Calculated properties

Compound & Symmetry & System & Theory & Remark & Result \\
\hline
α-cristobalite SiO2(101) with 2.4 OSiMe3 and 2.4 OH per nm² & - & Cl atom (bonded to Ta; Cl-Ta 2.32 Å; one of 4 alike) of intact adsorbed TaCl5, coverage 0.61 per nm² & r2SCAN ΔSCF on r2SCAN+rVV10 geometries & not checked against measurements; one of several forms of this termination & Cl 2p3/2 core-electron binding energy shift (ΔCEBE) from Cl attached to Ta by a bond of 2.27 Å in gaseous TaCl₅ -2.31 eV; initial-state part of the Cl 2p3/2 shift (relative to Cl bonded to Ta in gaseous TaCl5, 2.27 Å from its heavy neighbour) -1.37 eV; final-state (screening) part of the Cl 2p3/2 shift (relative to Cl bonded to Ta in gaseous TaCl5, 2.27 Å from its heavy neighbour) -0.94 eV \\
ferroelectric orthorhombic HfO₂ & - & O-site N, charge 0, spin 1/2, on the O site with 3 Hf at a mean 2.10 Å, about C1 symmetry, nucleus: O with 3 Hf at 2.04 to 2.16 Å, 2.67 Å from the atom with the most spin & HSE06 & the electron may be partly the host's own & p-orbital spin population in the atom's PAW sphere 0.036 electrons \\
HfB2 & P6/mmm & Ru migration by the interstitial mechanism & PBEsol on r2SCAN geometries & not checked against measurements & in-plane migration barrier, (001) plane 2.38 eV; upper bound on the migration barrier for three-dimensional diffusion 3.26 eV; energy of the true interstitial relative to the lowest-energy configuration, in which it occupies a host site 2.11 eV; interstitial migration energy E_m along a path that never takes a substitutional site 0.27 eV \\
Al₃Ta & I4/mmm, tetragonal & migration of a lattice Al atom into a neighboring V_Al site, Al(2b) → Al(4d) jump, d = 2.86 Å, fractional displacement (0, -0.5, 0.25), D0_22 structure & r2SCAN + a wind-force scattering model & this method missed its lab check; may be far off, as the crystal has few carriers; the calculated sign isn't robust; its sign is often wrong in transition metals & electromigration wind-force coefficient K, Z*_wind × ρ, with j parallel to the jump vector (negative = force in the direction of electron flow) -24 μΩ-cm; wind effective valence multiplied by resistivity, K, for current flow parallel to c (negative sign for a wind force along the electron flow) -7 μΩ-cm; wind-force coefficient K, product of the wind effective valence and the resistivity, with current normal to the c axis (negative = pushed with the electron flow) -44 μΩ-cm \\
the aqueous oxidation of the Si-H bond of Si(SiH3)2F-H (a cluster model of silicon) by peracetic acid & - & 3 further explicit waters, etchant at 1 mol/L, multistep oxidation & r2SCAN-D4/SMD//B3LYP-D4 & this method missed its lab check & complexation free energy at 25 °C (reactant complex minus separated reactants) 24.9 kJ/mol; ΔG(separated reactants → TS1) for Si-O formation with 2 H transfers at 25 °C 31.0 kJ/mol; Gibbs energy of the addition intermediate at 25 °C measured from the isolated reactants 33.4 kJ/mol; Gibbs free energy change from the separate reactants to transition state 2 (O–H bond formation, Si–H and O–O bond rupture, H transfer) at 25 °C 40.8 kJ/mol; Gibbs free energy of the product complex relative to the separated reactants at 25 °C -415.8 kJ/mol \\
fragmentation of an isolated CF₃CH₂CF₃ molecule into CF₃CH₂⁻ and CF₃ upon electron attachment & - & parent molecule: 1,1,1,3,3,3-hexafluoropropane & B2GP-PLYP-D3(BJ)//ωB97X-D3(BJ) & not checked against measurements & thermochemical reaction threshold ΔE(0 K) 2.68 eV \\
In-Ga-O in the amorphous phase (In:Ga at. ratio 1:1) & - & O atom (bonded to 1 In and 2 Ga; 3.33 Å from the defect) at interstitial H (charge -1; as a hydroxyl; nearest metals Ga at 2.5 Å, In at 2.6 Å, In at 2.8 Å, In at 2.9 Å and In at 3.0 Å) & r2SCAN & not checked against measurements; a learned potential made the glass; metals trap two of the electrons, and in HSE06 such forms are almost never as stable as charge +1; includes a lasting rearrangement of the glass; without the cell's charged background, about 0.2 eV higher per unit of positive charge; with the core hole its sign may differ & O 1s binding energy shift in the initial-state approximation, relative to the O mean in the pristine film 0.22 eV; change in the atom's initial-state O 1s binding energy on introducing the defect -0.14 eV \\
O₃SrTi & Pm3̄m, cubic & cubic perovskite-type, shear loading on the (001)[110] system, other σ_ij = 0 & RPBE & in r2SCAN the structure is unstable, or nearly so, even before it's strained & true (Cauchy) shear stress when sheared by 1.4% 1.48 GPa; true (Cauchy) shear stress when sheared by 3.5% 3.71 GPa; true (Cauchy) shear stress when sheared by 7% 7.43 GPa; true (Cauchy) shear stress when sheared by 10.5% 11.1 GPa; true (Cauchy) shear stress when sheared by 14% 14.8 GPa; true (Cauchy) shear stress when sheared by 17.5% 18.4 GPa \\
P-doped amorphous SiO2 (PSG) with eight Si atoms for every P atom (simulation cell Si₃₂P₄O₇₄) & - & reaction P-O + H2 → P-H + H-O of one molecule with one P-O bond, at one 1.58 Å bond picked for a low transition state, with the attacked P bonded to 4 O, and the leaving O to 1 P and 1 Si at an angle of 143° to the bond, with the molecule beside it, before it reacts & r2SCAN+rVV10 & the glass is a bond-switching model & Bader atomic charge Q of the attacked phosphorus centre 3.77 e; partial charge (Bader) on the leaving O -1.60 e; Bader charge on the attacking H atom of the molecule -0.05 e; Bader charge on the transferred H atom 0.05 e \\
amorphous Al₂O₃ surface with an OH density of 7.2 nm⁻² & - & tetrakis(ethylmethylamido)hafnium adsorbed, surface cell area 2.22 nm² & rev-vdW-DF2//r2SCAN+rVV10 & not checked against measurements; includes a surface proton's move; one patch of a glass that a learned potential made; the slab has a lower form & non-dissociative adsorption energy (negative if bound) -1.37 eV \\
reaction Ti(N(CH3)2)2Cl* → Ti(N(CH3)2)2* + Cl* on Al-terminated Al3Ti(110) & - & - & rev-vdW-DF2 & this method missed its lab check & forward activation barrier from the adsorbed reactant 0.48 eV \\
clean TiN(100) surface & - & Hf(NO3)4 adsorbed, surface cell area 1.16 nm² & rev-vdW-DF2//r2SCAN+rVV10 & not checked against measurements; a lower, reacted state exists; the adsorbed molecule has a nearly broken bond & non-dissociative adsorption energy (negative if bound) -4.58 eV \\